Crystal & Symmetry & Case & Functional & Result \\
\hline
Co$_2$KTe$_2$ & Cmmm, orthorhombic & - & DFT-r2SCAN & mass per unit volume 5.41 g cm⁻³; energy above the convex hull of competing phases 86 meV atom⁻¹; cohesive energy 3.34 eV per atom \\
ZrSn2O6 & Pnnm & temperature: 300 & Boltzmann equation in r²SCAN & mean phonon thermal conductivity at 300 K calculated with the r2SCAN functional 26.8 W/(m·K); κ$_{lat}$ along the lowest-conductivity axis (T = 300 K, BTE, r²SCAN) 19.47 W/(m·K); max-to-min anisotropy ratio of the phonon thermal conductivity at 300 K from r²SCAN BTE calculations 1.92; average relative linewidth ⟨Γ/ω⟩ at 300 K from the r2SCAN phonon Boltzmann equation 1.13 %; ratio of coherence conductivity κ$_c$ to total lattice thermal conductivity κ$_L$ at 300 K (BTE with the r2SCAN functional) 3.41 % \\